First-principles data

* HfTa2W3 [Amm2, #38]: PBEsol intrinsic resistivity at 300 K 13.1 μΩ-cm